r²SCAN+rVV10 run on Ga(NO₂)(NO₃)₄ (301) (I-4) finished: specific surface energy = 0.23 J m-2
r2SCAN run on Ta₂Nb₃Mo₂ (R-3m) finished: cell volume per atom = 17.2 Å³ per atom
HSE06 run on Ni₁₆ZrTi₇O₃₂ (P-43m) finished: crystallographic density D_x = 5.33 g/cm3, energy relative to the most stable decomposition products = 14 meV/atom
r²SCAN+rVV10 run on Ga₂AlAsTe₃ (Cm) finished: cell volume per atom = 28.4 Å³ per atom